## B1 ZnO
HSE06@PBE results
calculated min. direct gap: 3.802 eV
experiment: ZnO (P63mc): band gap = 3.34 eV